First-principles data

B2C3Th3(001) surface (space group P2/m, No. 10) by PBEsol => surface formation energy 1.23 J/m^2
Rh8V(411) surface (space group I4/mmm, No. 139) by r2SCAN => surface formation energy 2.49 J/m^2
AlCr4CuS8(111) surface (space group F-43m, No. 216) by r2SCAN (remark: may be polar) => surface formation energy 0.94 J/m^2
MnFe7 (space group Im-3m), (321) surface by r2SCAN => surface formation energy 2.40 J/m^2
perovskite DyGaO3(120) surface by r²SCAN+U => surface formation energy 1.59 J/m^2
Au4Sc3Zn2(112) surface (space group I4/mmm, No. 139) by r2SCAN => surface formation energy 1.15 J/m^2
NSc2Sn(10-10) surface (space group P6_3/mmc, No. 194) by r²SCAN+rVV10 => surface formation energy 1.39 J/m^2
FeNb4P(111) surface (space group I422, No. 97) by r2SCAN => surface formation energy 2.52 J/m^2
Ho2O2Te (space group I4/mmm), (105) surface by r2SCAN => surface formation energy 0.86 J/m^2
Mg5Sn2Sr(010) surface (space group Immm, No. 71) by r2SCAN => surface formation energy 0.58 J/m^2
CaIn6Ni4(21-30) surface (space group P-6m2, No. 187), spin-restricted by r2SCAN => surface formation energy 0.99 J/m^2
beta-BMn(102) surface by r2SCAN => surface formation energy 2.91 J/m^2
AgBa2O4Sc(110) surface (space group P4/mmm, No. 123) by r2SCAN (remark: may be polar) => surface formation energy 1.76 J/m^2
V8Co (space group R-3), (22-43) surface by r2SCAN => surface formation energy 2.65 J/m^2
B6Co12Nd(31-42) surface (space group R-3m, No. 166) by r2SCAN => surface formation energy 2.75 J/m^2
Sc2FeRu2Rh3B2 (space group Pbam), (310) surface by r2SCAN => surface formation energy 2.44 J/m^2